crystal; space group; case; functional; remark; distance from the Ag atom to its nearest neighbour, C (charge +1) [Å]; displacement of the Ag atom from the lattice site (charge +1) [Å]
3C-SiC; F-43m; Ag on Si's site; DFT (r2SCAN); this charge state isn't settled; 2.11; 0.00